First-principles data

r²SCAN run on YPdZn2 (space group Cmcm) finished: mean Bader atomic volume of yttrium = 15.8 Å³, mean Bader atomic volume of palladium = 22.2 Å³, mean Bader atomic volume of zinc = 17.3 Å³
r²SCAN run on sodalite-type Li4Be3As3O12Cl finished: mean Bader atomic volume of lithium = 3.3 Å³, mean Bader atomic volume of beryllium = 1.4 Å³, mean Bader atomic volume of arsenic = 7.6 Å³, mean Bader atomic volume of oxygen = 16.4 Å³, mean Bader atomic volume of chlorine = 41.2 Å³
r²SCAN run on SrPtCu (space group Imma) finished: mean Bader atomic volume of strontium = 17.1 Å³, mean Bader atomic volume of platinum = 24.3 Å³, mean Bader atomic volume of copper = 15.9 Å³
r²SCAN run on PtSi (space group P63/mmc) finished: mean Bader atomic volume of platinum = 20.2 Å³, mean Bader atomic volume of silicon = 11.4 Å³